Calculations on Hf3Sn (#139) with r2SCAN meta-GGA yield an interband ε2 (0.5 eV) of 44, an interband ε2 (0.75 eV) of 57, an interband ε2 (1 eV) of 42, an interband ε2 (1.25 eV) of 30, an interband ε2 (1.5 eV) of 24 and an interband ε2 (2 eV) of 17. Calculations on PbS6Ta3 (#193) with r2SCAN meta-GGA yield a states at Fermi level with spin-orbit coupling of 0.27 per eV per atom.